Calculated properties

bare (-111) surface of monoclinic HfO2, surface Hf atom (bonded to H and 6 O; 0.8 Å below the adsorbate-free surface's top heavy atom) beside reacted SiH4 (split into SiH3 (on O) and H (on Hf)), coverage 0.76 per nm² | HSE06 ΔSCF on r²SCAN+rVV10 geometries (remark: its lab check passed, but had no case like this; its calibration, in a metal, may not carry over; other products may be lower; less sure for a transition metal in a compound) | core-level Hf 4f7/2 binding energy (from the vacuum level of the adsorbate-free surface, calibrated to one measured line) 21.05 eV
α-cristobalite SiO2(101) surface with 4.9 single silanol groups per nm², Hf atom (in Cl3H2HfO2Y; bonded to O and 3 Cl) of the adsorbed product of the step Y-O-H* + HfCl4 → Y-O-HfCl3* + HCl (earlier: YCp3 binds at O-H and loses Cp as CpH, then H2O replaces the grafted group's Cp with OH, releasing CpH (twice)), coverage 0.61 per nm² | r²SCAN ΔSCF on r²SCAN+rVV10 geometries (remark: its lab check passed, but had no case like this; one OH had gained or lost an atom beforehand, which the equation doesn't show; its calibration, in a metal, may not carry over; the product may have lower forms; less sure for a transition metal in a compound) | core-level Hf 4f7/2 binding energy (from the vacuum level of the adsorbate-free surface, calibrated to one measured line) 22.87 eV
β-Si3N4(0001) (6.0 NH2/nm², 6.0 NH/nm²), Hf atom (in HfI3; bonded to 3 I, and to 4 N of the surface) of the adsorbed product of the step N-H* + HfI4 → N-HfI3* + HI, coverage 0.67 per nm² | HSE06 ΔSCF on r²SCAN+rVV10 geometries (remark: its lab check passed, but had no case like this; its calibration, in a metal, may not carry over; the product may have lower forms; less sure for a transition metal in a compound) | core-level Hf 4f7/2 binding energy (from the vacuum level of the adsorbate-free surface, calibrated to one measured line) 20.19 eV